DFT results

MACE-MPA-0+D3(BJ) (machine-learned potential) gives PbSnO3 in No. 63 (lattice parameters set to PbGeO3 values) a lowest ω_opt(Γ) (< 0 if imaginary) of 57.47 cm⁻¹. DFT-PBE predicts that TiIr2Al in No. 123 has a density of states N(E) averaged over approximately EF ± 0.2 eV of 0.400 states/eV per atom, a Fermi-surface average of vF of 4.967 10⁵ m/s, a polycrystalline shear modulus in the Voigt-Reuss-Hill approximation of 106.5 GPa, an isotropic Young's modulus in the Voigt–Reuss–Hill (VRH) scheme of 276.7 GPa, a C11 of 350.7 GPa and a C12 of 180.2 GPa. DFT-PBE gives a sheet of Ta4SeO a ⟨dNN⟩ of 2.511 angstrom, a z_max − z_min of the atomic positions of 6.892 angstrom, a lattice parameter a of 3.256 angstrom and an average distance from the O site to its 5 nearest neighbors of 2.348 angstrom. PBE+D3(BJ) predicts that delta-GaSe ((0001) in-plane biaxial strain of +1.5%) has an effective mass of electrons of 0.09 m0. In the lab, unstrained GaSe (phase not stated) shows an electron mass of 0.5 m_e (in the basal plane). DFT-PBEsol predicts that LiBiO3 in No. 148 has a lowest ω_opt(Γ) (< 0 if imaginary) of 87.80 cm⁻¹, a mean electronic dielectric constant ε∞ of 5.014 and a direction-averaged n(0) of 2.239. WC predicts that TaNbAsP in Imm2 (+2.25% shear strain between [001] and [010]) (remark: doubtful) has a density of states N(E) averaged over approximately EF ± 0.2 eV of 0.143 states/eV per atom. GFN1-xTB (tight binding) gives Pb2SeTe in R-3m (+1% biaxial strain in the (0001) plane) a cell volume per atom of 28.1 Å³/atom. PW91 gives HfNiSi in F-43m (-2.25% biaxial strain in the (001) plane, other dimensions held) (remark: without LO-TO splitting) a highest Γ-point phonon frequency of 332 cm⁻¹. PET-OMat-S (machine-learned potential) predicts that TiPt7Si5Ge3 in No. 6 has a bulk modulus B0 of 147 GPa. DFT-PBEsol gives a freestanding sheet of ordered As2Se1.5S1.5 a lattice parameter a of 4.142 angstrom, a b of 11.70 angstrom, a ⟨dNN⟩ of 2.317 angstrom and a z_max − z_min of the atomic positions of 2.816 angstrom. DFT-r2SCAN predicts that Ba2LaTaO6 in R-3 (remark: doubtful) has a hole eff. mass (directional harmonic avg.) of 2.116 m0. CHGNet 0.3.0 (machine-learned potential) gives rock-salt HfC in No. 225 (remark: without LO-TO splitting) a highest Γ-point phonon frequency of 147 cm⁻¹. DFT-r2SCAN gives Li2CdPb in No. 225 (lattice parameters set to Li2MgPb values) (remark: without LO-TO splitting) a highest Γ-point phonon frequency of 288 cm⁻¹. vdW-DF2 predicts that Ga2HgSn in Cm (remark: doubtful: it includes the strain energy of another functional's geometry) has a formation energy per atom of 0.23 eV/atom. DFT-r2SCAN gives LiCo2C2O7 in No. 9 a highest spin magnetic moment among all atomic sites of 2.860 Bohr magnetons. PBE+D3(BJ) gives Ti3MoS7Se in P3m1 (+1.2% uniaxial strain along [11-20]) a ⟨ε⊥⟩ of -0.308 %. r2SCAN+rVV10 predicts that ordered Sn0.5Ge0.5O2 in No. 164 ((0001) in-plane biaxial strain of -2%) has a theoretical min. direct gap of 2.488 eV. RPBE gives Li3BiO4 in No. 31 (remark: without LO-TO splitting) a highest Γ-point phonon frequency of 581 cm⁻¹. PET-OMat-S (machine-learned potential) gives TiMo2N3 in No. 187 a bulk modulus B0 of 310 GPa. rev-vdW-DF2 gives TiMo3Se4Te4 in No. 6 ((001) in-plane biaxial strain of +1.2%) a maximum first-shell bond length around titanium of 2.802 angstrom and an ε⊥ (normal to the (001) plane) of -1.094 %. PBE+U predicts that PbTi2VO7 in No. 11 has a lattice parameter a of 6.624 angstrom, a b of 3.858 angstrom, a unit-cell edge length c of 10.89 angstrom and a conventional-cell β of 98.40 °. PBEsol+U gives Sr3MgCoO6 in No. 167 (ISPIN = 1) (remark: doubtful: it includes the strain energy of another functional's geometry) an E − E(FM start) of -663.6 meV per Co atom. DFT-PBE gives FeCo7 in Cmm2 (+1% uniaxial strain along [010]) a density of states N(E) averaged over approximately EF ± 0.2 eV of 0.895 states/eV per atom, a near-EF spin polarization of -66.48 %, a highest spin magnetic moment among all atomic sites of 2.564 Bohr magnetons, an E_strain of 1.127 meV/atom and a uniaxial stress (+ tensile, − compressive) of 3.252 GPa. DFT-PBE gives FeWSn2 in No. 4 a formation energy per atom of 0.39 eV/atom. SCAN predicts that Ta2WCN2 in No. 6 (remark: doubtful: it includes the strain energy of another functional's geometry) has a formation energy per atom of -0.69 eV/atom. DFT-PBEsol gives CoPdNi2 in No. 160 a crystal density of 10.10 g/cm^3, a ⟨dNN⟩ of 2.464 angstrom, a lattice parameter a of 2.558 angstrom, a unit-cell edge length c of 24.60 angstrom and an average distance from the Co site to its 12 nearest neighbors of 2.538 angstrom. WC predicts that BaHfFe2Si2 in No. 99 has a density of states N(E) averaged over approximately EF ± 0.2 eV of 0.781 states/eV per atom. DFT (LDA) predicts that C in R-3m (-2% biaxial strain in the (0001) plane) (remark: without LO-TO splitting) has a highest Γ-point phonon frequency of 1734 cm⁻¹. As measured, unstrained C (diamond, Fd-3m) has a highest zone-centre phonon of 1332 cm⁻¹ (single crystal, T2g, Raman). DFT-r2SCAN predicts that a sheet of In2TeSe (+2% uniaxial strain in its plane, at right angles to a shortest lattice vector) has a theoretical min. direct gap of 1.497 eV. DFT-PBEsol predicts that tetragonal SiS2 in I-42d (-1.5% uniaxial strain along [100]) has a theoretical min. direct gap of 2.942 eV. PBE+D3(BJ) gives La4BiSb3 in No. 221 (-0.75% axial strain in the [001] direction) a theoretical VBM–CBM gap of 0.00 eV. DFT (LDA) gives Zn3InScO6 in No. 160 (lattice parameters set to Zn3InGaO6 values) a hole eff. mass (directional harmonic avg.) of 1.006 m0.